Calculated properties

Q: What does RPBE//rev-vdW-DF2 give for the reaction Ti(cyclo[CCHCHCHCH])(Cp)* → Ti(Cp)* + cyclo[CCHCHCHCH]* on Si/Ti-terminated C54-TiSi2(131) (axes a < b < c) (remark: an adsorbate's ring lies on the surface, and has nearly left its metal; the saddle has no imaginary mode on a rigid slab)?
A: The energy barrier for the surface reaction from the adsorbed initial state is 0.48 eV.

Task: estimate the optB88-vdW//rev-vdW-DF2 result for the reaction SiH$_4$* → SiH$_3$* + H* on Co/Si-terminated CoSi(100) precovered with 1.9 (Cp) per nm² (1.56 nm² cell) (remark: the same calculation in rev-vdW-DF2 missed its lab check on clean surfaces' barriers).
Answer: energy barrier for the surface reaction from the adsorbed initial state 0.16 eV, reverse activation barrier from the separately adsorbed products 0.45 eV and E$_{TS}$ relative to the gas-phase reactant -0.93 eV